Calculations on ordered AlP0.25As0.5Sb0.25 (No. 8) with rSCAN (remark: doubtful) yield an electron effective mass m* of 0.33 m_e.